Simulation summary

Mn4AlC3 (space group P63/mmc) / r2SCAN meta-GGA / mass density 5.81 g/cm^3 / cohesive energy (E_coh) 4.96 eV per atom / electronic DOS g(EF) 0.208 per eV per atom
La2Rh3Ge (lanthanum rhodium germanide) (space group No. 166), (01-12) surface / DFT (PBEsol) / E_vac − EF 3.39 eV
Fe6InRh5O18 (iron indium rhodium oxide) (space group No. 162) / r2SCAN+U / volume 10.9 Å3/atom
ordered In0.5Al0.5Te0.5Se0.5 (space group No. 160) / optB86b-vdW / mass density 4.80 g/cm^3 / signed distance to the hull of all other phases (positive above) 126 meV per atom
Ru-Ir compound Ru3Ir (space group No. 194) / r2SCAN meta-GGA / mass density 15.02 g/cm^3 / cohesive energy (E_coh) 6.49 eV per atom / electronic DOS g(EF) 0.888 per eV per atom
Sc2WN4 (scandium tungsten nitride) (space group No. 139) / r2SCAN meta-GGA / magnetic moment 0.00 μ_B/atom
BaMnSe2 (barium manganese selenide) (space group No. 62) / r2SCAN meta-GGA / formation energy per atom -1.68 eV per atom
Bi2O(SeO3)Se (space group P21) / r2SCAN+rVV10 / formation energy per atom -0.98 eV per atom